First-principles data

- TiRhP (P31m), neutral Ti-on-Rh antisite, 27-atom cell, from the pure elements: HSE06 hybrid DFT (remark: doubtful: it includes the strain energy of another functional's geometry) energy of formation 0.46 eV
- Fe$_2$MnSi (No. 225), In substitutional on Fe, doped with 12.5% indium: DFT (PBEsol) a 5.654 Å, average distance from the dopant site to its 8 nearest neighbors 2.573 Å, relative change in volume per atom 7.481 %
- BaCo2N2 (I4/mcm), O substituting for N, 1 in 12: optB86b-vdW DOS within ~0.4 eV of E$_F$ 0.364 states/eV per atom
- NaO$_6$Sr$_3$Ta (No. 167), neutral Sr vacancy, periodic cell with 44 atoms: TASK M$_{tot}$ per cell 2 μ_B, maximum local spin moment 0.452 μ_B
- Se$_4$Ta (No. 124): r2SCAN+rVV10 (remark: doubtful: it includes the strain energy of another functional's geometry) E$_{form}$ -0.56 eV per atom
- CuGePS (No. 160): SOGGA theoretical bandgap energy 0.00 eV
- CsBr3 (R-3m), (11-20) surface, 9.6 Å film: HSE06 hybrid DFT conduction band minimum below the vacuum level 4.00 eV
- F$_6$KP (No. 148), (11$\bar{2}$0) surface, d$_{slab}$ = 14.6 Å: DFT (PBEsol) conduction band minimum below the vacuum level 1.95 eV
- CuNiY (No. 51): HSE06 hybrid DFT theoretical bandgap energy 0.00 eV
- FeNb$_2$ (No. 140): HSE06 hybrid DFT (remark: doubtful: it includes the strain energy of another functional's geometry) E$_{form}$ 0.41 eV per atom
- CdClI (No. 11), ultrathin sheet, 1-layer slab: DFT-LDA (remark: doubtful: it includes the strain energy of another functional's geometry) E$_{form}$ -1.01 eV per atom
- PbS$_2$Sn (No. 166), Ga substitutional on Sn, 1 of 8 replaced: DFT (PBEsol) substitution energy E$_{sub}$ 0.54 eV